Computed values

Task: estimate the PW91 result for monoclinic Rb2Cs2Se3S3 (Cm, monoclinic).
Answer: ΔHf -0.98 eV atom⁻¹